DFT results

Crystal, Space group, Case, Theory, Remark, Substitution energy E_sub [eV]
trigonal Al2InGa3Sb6, P31m, "cadmium incorporated on the gallium sublattice (Cd_Ga), 1 out of 9", r2SCAN+rVV10, doubtful, 0.56
rhombohedral PtTe, R-3m, "antimony incorporated on the tellurium sublattice (Sb_Te), 1 out of 14", MACE-MPA-0 (machine-learned potential), doubtful: it includes the strain energy of another functional's geometry, 0.28
SnGe7, R3m, "Sb substituting for Ge (site 6 of 7), 1 in 28", PET-OMAD-S (machine-learned potential), -, 0.53
triclinic ordered Ga0.5Al0.5As, P1, "lead incorporated on the aluminum sublattice (Pb_Al) (site 1 of 3), 1 out of 6", PET-OMat-S (machine-learned potential), -, 1.77
trigonal SrAl2Si2, P-3m1, "tin incorporated on the aluminum sublattice (Sn_Al), 1 out of 12", PET-OMAD-S (machine-learned potential), -, 0.62
CaCuP, P63/mmc, "Mg substituting for Cu, 1 in 8", DFT-r2SCAN, -, 1.14
monoclinic ordered Hf0.5Zr0.25Ti0.25N, P2/m, "niobium incorporated on the titanium sublattice (Nb_Ti), 1 out of 4", PET-OMAD-S (machine-learned potential), -, 1.26
rhombohedral Al6O, R-3m, "nitrogen incorporated on the oxygen sublattice (N_O), 1 out of 4", DFT-PBEsol, -, 3.29
tetragonal LaSbTe, P4/nmm, "lead incorporated on the antimony sublattice (Pb_Sb), 1 out of 8", DFT-PBE, -, 0.71
α-Si3N4, P31c, "cerium incorporated on the silicon sublattice (Ce_Si) (site 2 of 2), 1 out of 12", r2SCAN+rVV10, doubtful: it includes the strain energy of another functional's geometry, 2.68
Hg5S4Te, I-4m2, "P substituting for Te, 1 in 5", DFT (LDA), doubtful: it includes the strain energy of another functional's geometry, 0.73
trigonal ordered Ge0.75Si0.25, P3m1, "gallium incorporated on the germanium sublattice (Ga_Ge) (site 2 of 6), 1 out of 24", rVV10, doubtful: it includes the strain energy of another functional's geometry, 0.08
monteponite (CdO), -, "chlorine incorporated on the oxygen sublattice (Cl_O), 1 out of 16", SCAN, doubtful: it includes the strain energy of another functional's geometry, 1.87
Cu3Au-type Cu3Pt, -, "rhodium incorporated on the copper sublattice (Rh_Cu), 1 out of 24", DFT-PBE, -, 0.67
cubic CoNi3Al4, Im-3m, "tin incorporated on the aluminum sublattice (Sn_Al), 1 out of 16", DFT-PBEsol, -, 1.53
rhombohedral AgAu, R-3m, "copper incorporated on the silver sublattice (Cu_Ag), 1 out of 16", PET-OMat-S (machine-learned potential), -, 0.26
tetragonal LuCu5, I-4m2, "yttrium incorporated on the lutetium sublattice (Y_Lu), (001)-oriented, in-plane biaxial strain of -2%, 1 of 4 sites doped", DFT-PBE, doubtful: it includes the strain energy of another functional's geometry, 0.03
wilkmanite (Ni3Se4), C2/m, "Br substituting for Se (4-fold site), 1 in 16", DFT-PBEsol, -, 0.30
trigonal ordered W0.5Mo0.5S0.5Se1.5, P3m1, "niobium incorporated on the molybdenum sublattice (Nb_Mo), 1 out of 4", PET-OMat-S+D3(BJ) (machine-learned potential), -, -0.65
trigonal Cd3Hg3Se2Te4, P3m1, "gallium incorporated on the cadmium sublattice (Ga_Cd) (next to 3 Se and 1 Te), 1 out of 9", SevenNet-l3i5+D3(BJ) (machine-learned potential), -, 0.32
cubic PtZn2, Fm-3m, "gold incorporated on the platinum sublattice (Au_Pt), 1 out of 8", DFT-r2SCAN, doubtful: it includes the strain energy of another functional's geometry, 0.73
SnGeSiN4, P21/m, "Ce substituting for Sn, 1 in 4", DFT-PBEsol, doubtful: it includes the strain energy of another functional's geometry, -2.37
hexagonal TaHfSe4, P-6m2, "arsenic incorporated on the selenium sublattice (As_Se) (next to 3 Hf), 1 out of 16", DFT-PBE, doubtful: it includes the strain energy of another functional's geometry, 2.14
tetragonal ZrMo2, I4_1/amd, "niobium incorporated on the zirconium sublattice (Nb_Zr), (001)-oriented, in-plane biaxial strain of -0.8%, 1 of 8 sites doped", PET-MAD-S 1.6 (machine-learned potential), -, 0.49